Computed values

| Crystal | System | Method | Remark | Result |
|---|---|---|---|---|
| HNMe2 adsorbed on fluorinated α-Al2O3(0001), with 5.1 terminal F and 5.1 bridging F per nm² | intact molecule, surface coverage 0.73 nm^-2 | ωB97M-V//r²SCAN+rVV10 | not checked against measurements; a bond of the surface opens | adsorbate binding energy Eb (more negative = stronger binding) -1.94 eV |
| Mo(CO)₆ adsorption on chlorinated rutile-phase TiO₂(110) (2.6 Cl_t and 2.6 Cl_br per nm²) | intact molecule, surface coverage 0.87 nm^-2 | HSE06-D3//r²SCAN+rVV10 | not checked against measurements; depends on the slab's thickness | adsorbate binding energy Eb (more negative = stronger binding) -1.03 eV |
| BH₃ on F/Rh(111) at an F precoverage of 11.9 atoms/nm² | simulation cell of 1.01 nm² in the surface plane | rev-vdW-DF2 | this method missed its lab check on clean surfaces | adsorption energy ΔE_ads (exothermic negative) -1.10 eV; adsorption energy difference from the bare surface (positive if weaker) 1.59 eV |
| MoCl₅ on Al/Mo(321) at an Al precoverage of 5.4 atoms/nm² | simulation cell of 1.11 nm² in the surface plane | optB88-vdW//rev-vdW-DF2 | the same calculation in rev-vdW-DF2 missed its lab check on clean surfaces; it may split as it lands | adsorption energy ΔE_ads (exothermic negative) -4.89 eV |
| AlH3(N(CH3)3) adsorbed on Al-terminated θ-CuAl2(001) precovered with 0.5 iPr-amd per nm² | 1.83 nm² cell, iPr-amd: N,N'-diisopropylacetamidinate | RPBE//rev-vdW-DF2 | the same calculation in rev-vdW-DF2 missed its lab check on clean surfaces | adsorption energy ΔE_ads (exothermic negative) -0.86 eV |
| SiMe2(NMe2)2 adsorbed on fluorinated bixbyite In2O3(111), with 3.4 bridging F per nm² | intact molecule, surface coverage 0.56 nm^-2 | rev-vdW-DF2//r²SCAN+rVV10 | not checked against measurements; a bond of the surface opens | adsorbate binding energy Eb (more negative = stronger binding) -1.11 eV |
| IrF₆ on CH₃/Ir(211) at a precoverage of 6.4 CH₃/nm² | simulation cell of 1.09 nm² in the surface plane | RPBE//rev-vdW-DF2 | the same calculation in rev-vdW-DF2 missed its lab check on clean surfaces | adsorption energy ΔE_ads (exothermic negative) -0.65 eV |
| Si₃H₈ adsorbed on the Si-terminated (011) surface of MnP-type RhSi (axes b < a < c) with 7.6 Cl per nm² adsorbed beforehand | simulation cell of 1.58 nm² in the surface plane | r²SCAN+rVV10//rev-vdW-DF2 | the same calculation in rev-vdW-DF2 missed its lab check on clean surfaces; an adsorbed state may be short-lived | adsorption energy ΔE_ads (exothermic negative) -0.37 eV |
| chlorine atom adsorbed on Al/Ni-terminated NiAl (110) with Al precoverage of 12.8 per nm² | simulation cell of 0.94 nm² in the surface plane | r²SCAN+rVV10//rev-vdW-DF2 | the same calculation in rev-vdW-DF2 missed its lab check on clean surfaces; the surface itself rearranges | adsorption energy ΔE_ads (exothermic negative) -3.83 eV; adsorption energy difference from the bare surface (positive if weaker) -0.38 eV |
| RuF₅ on B/Ru(0001) at an B precoverage of 23.6 atoms/nm² | simulation cell of 1.02 nm² in the surface plane | optB88-vdW//rev-vdW-DF2 | the same calculation in rev-vdW-DF2 missed its lab check on clean surfaces; the surface itself rearranges; the layer rearranges into a higher form than its reference, and a lower one may exist; an adsorbed state may be short-lived; it may split as it lands; the layer has a lower arrangement that the search missed; the search may have missed a lower arrangement of the layer | adsorption energy ΔE_ads (exothermic negative) -5.47 eV; adsorption energy difference from the bare surface (positive if weaker) -0.96 eV |
| SiMe3(NHSiMe3) adsorbed on chlorinated monoclinic HfO2(-111), with 2.3 terminal Cl and 6.9 bridging Cl per nm² | coverage 0.76 per nm², intact | rev-vdW-DF2//r²SCAN+rVV10 | not checked against measurements | adsorbate binding energy Eb (more negative = stronger binding) -0.53 eV |
| adsorbed Mo[N(CH₃)₂]4 on the silicon-terminated (110) surface of Mo₅Si₃ | - | optB88-vdW//rev-vdW-DF2 | the same calculation in rev-vdW-DF2 missed its lab check; some starts fell apart, so it may be short-lived | adsorption energy ΔE_ads (exothermic negative) -2.58 eV; energy of formation from Mo(s), CH₄(g), NH₃(g) and H₂(g) 6.25 eV |